NbW8 in I4/mmm, #139 by MACE-MPA-0 (machine-learned potential) -> E_f -0.04 eV atom⁻¹
Sc2PdCuAl4 in Amm2 by DFT (r2SCAN) -> E_f -0.67 eV atom⁻¹
In3GaTe3Se, sheet by SevenNet-l3i5+D3(BJ) (machine-learned potential) -> E_f -0.25 eV atom⁻¹
NiAgCu2 in R3m, #160 by DFT (r2SCAN) (remark: doubtful: it includes the strain energy of another functional's geometry) -> E_f 0.16 eV atom⁻¹
GaSnTe in R-3m, sheet, 1 layer by vdW-DF-cx (remark: doubtful: it includes the strain energy of another functional's geometry) -> E_f -0.08 eV atom⁻¹
Ta3MoRu10Co2 in I4/mmm, #139 by DFT (r2SCAN) -> E_f -0.12 eV atom⁻¹
BeZn3TeS3 in R3m by hybrid DFT (HSE06) -> E_f -0.82 eV atom⁻¹
Ti5VPd3 in Fmm2, #42 by hybrid DFT (HSE06) (remark: doubtful: it includes the strain energy of another functional's geometry) -> E_f -0.43 eV atom⁻¹
BiInO3 in R3c, #161 by hybrid DFT (HSE06) -> E_f -1.33 eV atom⁻¹
ordered ZrSn0.125Si0.375Ge0.5 in Cm, #8 by DFT (r2SCAN) -> E_f -0.85 eV atom⁻¹
MoAlSb in I4mm, #107 by r2SCAN-L (remark: doubtful: it includes the strain energy of another functional's geometry) -> E_f -0.11 eV atom⁻¹
Ni3Si in Pm-3m by DFT (LDA) (remark: doubtful: it includes the strain energy of another functional's geometry) -> E_f -0.54 eV atom⁻¹; vs expt.: formation enthalpy -149 kJ/mol (298 K)